Calculated properties

r2SCAN meta-GGA run on cubic Al (aluminum) [Fm-3m, cubic], Co_Al-N_i pair, cell with 108 lattice sites, defect–defect distance 3.46 Å, 2 bridging host atoms, N 4-fold coordinated to Al (remark: not checked against measurements; may not be converged with the k-mesh) finished: binding energy (positive if they attract) = -0.013 eV